Calculations on Si-substituted BP (F-43m, P-site dopant fraction 6.25%, dopant concentration 2.7×10²¹ cm⁻³) (regularly spaced neutral dopants, constrained to the pristine r2SCAN cell, no SO coupling) with r²SCAN (remark: the same calculation in HSE06 missed its lab check) yield a calculated doping-induced band gap change between the host-like band edges of -0.130 eV. Calculations on BAs (F-43m) with Ge on 3.12% of the B sites (1.1×10²¹ cm⁻³) (periodic array of neutral dopants, at the undoped r2SCAN lattice, no spin-orbit coupling) with LAK on r2SCAN geometries (remark: the same calculation in HSE06 missed its lab check) yield a calculated doping-induced band gap change between the host-like band edges of -0.086 eV. With TASK on r2SCAN geometries, we obtain for BP (F-43m) with Mg on 3.12% of the B sites (1.3×10²¹ cm⁻³) (periodic array of neutral dopants, at the undoped r2SCAN lattice, no spin-orbit coupling) (remark: the same calculation in HSE06 missed its lab check) a calculated doping-induced band gap change between the host-like band edges of -0.223 eV. Calculations on Cd-substituted AlAs (F-43m, Al-site dopant fraction 6.25%, dopant concentration 1.4×10²¹ cm⁻³) (regularly spaced neutral dopants, constrained to the pristine r2SCAN cell, no SO coupling) with TASK on r2SCAN geometries (remark: the same calculation in HSE06 missed its lab check) yield a calculated doping-induced band gap change between the host-like band edges of -0.110 eV.